DFT results

Formula & Space group & Theory & Remark & Computed electronic band gap [eV] \\
\hline
Li₂ThSnCl₈ (lithium thorium tin chloride) & P1̄ & HSE & - & 4.27 \\
AgCuRe2O8 & C2/m & r2SCAN+rVV10 & - & 1.14 \\
Co2Ni2Ir & C2/m & r²SCAN & - & 0.00 \\
C8H8N8O7 & P-1 & HSE & - & 3.02 \\
La₂TmCuS₅ (lanthanum thulium copper sulfide) & Cmc2₁ & HSE & 4f levels left out & 0.34 \\
Na3MgHP2O8 & P-1 & HSE & - & 6.94 \\
IrPd₃B₂ (iridium palladium boride) & C2/m & r²SCAN & - & 0.00 \\
Li₄VN₃ (lithium vanadium nitride) & Ibca & HSE & - & 3.06 \\
K₂SrCdF₆ (potassium strontium cadmium fluoride) & P2₁/c & r²SCAN & - & 5.68 \\
Ta₃NbW₄ intermetallic & Pmmm & r²SCAN & - & 0.00 \\
RbTlAl2Cl8 & R-3 & HSE & - & 5.93 \\
Ca₂YGa₄ intermetallic & Immm & r²SCAN & - & 0.00 \\
Sc₅SnBi₄ intermetallic & I4/m & r2SCAN+rVV10 & - & 0.00 \\
PdIBr & P21/c & HSE & - & 1.61 \\
Ba₂Cl₃H & Ibam & HSE & - & 5.23 \\
Fr2NiH4 & P42/mnm & HSE & - & 3.46 \\
Ba₄PdRe₂O₁₂ (barium palladium rhenium oxide) & C2/m & HSE & - & 2.51 \\
UO₂Cl₂·H₂O & P2₁/m & r2SCAN+rVV10 & - & 2.45 \\
C₁₀H₉ClCuN₂O₅ & C2/m & HSE & - & 3.44 \\
AlTa₂O₆ (aluminum tantalum oxide) & P4₂/mnm & HSE & - & 1.47 \\
CsLiHgS₂ (cesium lithium mercury sulfide) & Cmme & HSE & - & 3.49 \\
Y2Ru3Rh & R-3m & r²SCAN & - & 0.00 \\
As2SO6 & P21212 & GW (G0W0@r2SCAN) & - & 7.04 \\
Cs₂Rb₂HgSb₂ (cesium rubidium mercury antimonide) & R3̄m & r2SCAN+rVV10 & - & 1.02 \\